First-principles data

formula  symmetry  method  remark  Pugh's ductility index (B/G)  longitudinal sound velocity [km s⁻¹]  transverse sound velocity [km s⁻¹]  average sound velocity [km s⁻¹]  Debye temperature θ_D [K]  minimum lattice thermal conductivity [W/(m K)]
BiPd2La2  P4/mbm  r²SCAN+rVV10  metallic, and in good metals electrons carry most of the heat  3.65  3.45  1.54  1.74  177  0.42
VSrO3  P4/mbm  r²SCAN+U  -  1.63  7.76  4.51  5.00  660  1.8
CaY2Se3  P-3m1  r²SCAN  metallic, and in good metals electrons carry most of the heat  1.98  4.78  2.63  2.93  300  0.66
AlFeZr  Imma  r²SCAN  metallic, and in good metals electrons carry most of the heat  1.38  6.27  3.81  4.21  495  1.2